Simulation summary

## oxygen vacancy near the a-Al₂O₃/a-In₃GaZn₂O₈ interface, 6.7 Å into the amorphous In3GaZn2O8 from interface 2, total charge 0, reaction: the O vacancy + H2 → 2 H on its cations
r2SCAN+rVV10 results
remark: one path at one site in one model; an end point may not be fully relaxed; more than one step, with one saddle converged; not checked against measurements
reverse barrier: 0.73 eV

## InGaZnO₄ quenched into the amorphous state at 3 K ps⁻¹, O atom (bonded to 1 In, 1 Ga and 1 Zn at 1.83 to 2.06 Å), defect-free, quenched sample 3
LAK on r2SCAN geometries results
remark: such values missed their lab check; a learned potential made the glass
quadrupole coupling C_Q of ¹⁷O: 4.42 MHz

## O(2×2)/Ru(0001) surface with hcp-site O at 1/4 ML coverage, S atom (in SH; bonded to H, and to 3 Ru of the surface) of the adsorbed product of the step H2S → SH* + H* (H2S dissociates at a bond to H), coverage 0.99 per nm²
r2SCAN ΔSCF on r2SCAN+rVV10 geometries results
remark: the product may have lower forms
core-level S 2p3/2 binding energy (from the Fermi level, calibrated to one measured line): 162.48 eV

## splitting of a free CrOF molecule into neutral CrF and O fragments
ωB97M-V//ωB97X-D3(BJ) results
remark: not checked against measurements; unsure, as CCSD(T) disagrees
bond dissociation energy at 0 K: 4.84 eV

## bare (111)-oriented gold surface, ordered monolayer of the thiol C18H38S (R-SH → RS* + ½ H2, R = octadecyl)
r2SCAN+rVV10 on rev-vdW-DF2 geometries results
remark: this kind of calculation missed its lab check; without the metal adatoms that real thiolates bind; without the herringbone reconstruction
packing density with the lowest energy per molecule (out of 3.92, 4.58 and 5.49): 3.92 molecules/nm²

## α-quartz SiO2 (space group P3221), N on O's site next to interstitial H, charge 0, C1 symmetry, local vibrational mode: the highest of 3, mainly a stretch of N-H
PBEsol at r2SCAN's lattice results
harmonic wavenumber: 3383 cm-1

## gaseous AsFBr⁻, singlet, anion of: bromofluoroarsenic
ωB97X-D3(BJ) results
remark: a ground state's spin is unsure
Hirshfeld charge on the As atom: -0.32 e
Hirshfeld charge on the F atom: -0.31 e
Hirshfeld charge on the Br atom: -0.37 e

## In-Ga-Zn oxide (amorphous, 2:1:2 metal atomic ratio), O atom (neighbours Zn at 2.00 Å (which has 4 O), Zn at 2.03 Å (4 O), In at 2.08 Å (4 O), In at 2.20 Å (5 O); 2.93 Å from the defect) at an O vacancy (charge 0; the missing O was bonded to 2 In and 2 Zn; nearest metals Zn at 1.8 Å, In at 1.9 Å, Zn at 2.2 Å, In at 2.5 Å and In at 2.9 Å)
HSE06 on r2SCAN geometries results
remark: such values missed their lab check; a learned potential made the glass; it may ionize in a larger cell
quadrupole coupling C_Q of ¹⁷O: -2.58 MHz
field-gradient asymmetry η: 0.85

## cyclo[CH(SiCl₃)CHCHCHCH]* -> (Cp)* + SiCl₃* on Co/Si-terminated CoSi₂(110)
rev-vdW-DF2 results
remark: this method missed its lab check
activation barrier from the adsorbed reactant: 1.66 eV
energy of the transition state relative to the gas-phase reactant: 0.10 eV

## *SiHN(CH₃)₂ → *SiN(CH₃)₂ + *H on C54-TiSi₂(111) (Si-terminated)
RPBE//rev-vdW-DF2 results
activation barrier from the adsorbed reactant: 0.63 eV

## In-Ga-Zn oxide (amorphous, 1:3:6 metal atomic ratio), O atom (bonded to 2 In, 1 Ga and 1 Zn; 3.32 Å from the defect) at an O vacancy holding one H (charge +1; as H on metal; the missing O was bonded to 1 In, 1 Ga and 1 Zn; nearest metals Ga at 2.0 Å, Zn at 2.3 Å, In at 2.7 Å, Zn at 3.3 Å and Zn at 3.5 Å)
DFT (r2SCAN) results
remark: not checked against measurements; a learned potential made the glass; includes a lasting rearrangement of the glass; without the cell's charged background, about 0.2 eV higher per unit of positive charge; with the core hole its sign may differ
initial-state O 1s binding-energy shift (relative to its element's mean in the defect-free film): 0.27 eV
initial-state O 1s binding-energy shift (relative to the same atom without the defect): 0.22 eV

## Si₃N₄(0001) (β phase, NH₂: 6.0 nm⁻², NH: 6.0 nm⁻²), surface N atom (bonded to 2 H and Si, and to Si of the adsorbate; donating an H bond to N; level with the adsorbate-free surface's top heavy atom) beside intact adsorbed SiH2, coverage 0.67 per nm²
PBEsol ΔSCF on r2SCAN+rVV10 geometries results
remark: its lab check passed, but had no case like this
core-level N 1s binding energy (from the vacuum level of the adsorbate-free surface, calibrated to one measured line): 403.02 eV
core-level N 1s binding-energy shift (relative to the substrate's own line): 2.47 eV

## Sr₂ZrO₄ (Ruddlesden-Popper), (001) film at 0% biaxial strain, space group P42/ncm, the ideal Ruddlesden-Popper cell's axes a ≤ b
PBEsol on r2SCAN+rVV10 geometries results
remark: not checked against measurements
mean Born effective charge of Sr along a: 2.35 e
mean Born effective charge of Sr along b: 2.35 e
mean Born effective charge of Sr along c: 2.63 e
mean Born effective charge of Zr along a: 5.85 e
mean Born effective charge of Zr along b: 5.85 e
mean Born effective charge of Zr along c: 4.98 e

## CH₃CH₂CH₂CH on Al-terminated γ-TiAl(110)
optB88-vdW//rev-vdW-DF2 results
remark: the same calculation in rev-vdW-DF2 missed its lab check
formation energy (against CH4(g) and H2(g)): 2.41 eV

## gas-phase dissociative electron attachment e⁻ + MoO2Cl2(SMe2) → MoO2Cl(SMe2) + Cl⁻
PBE0-D3(BJ)//ωB97X-D3(BJ) results
remark: not checked against measurements
thermochemical threshold energy at 0 K: -0.18 eV

## Si dangling bond (backed by two Si and one O) with P in place of the Si near the interface of HfO2 on Si(001), 0.6 Å into the Si from interface 2, the lower (001) face of Si against HfO2
HISS results
remark: one site in one model; shallow levels aren't counted
stable charge across the gap of Si: 0.00 e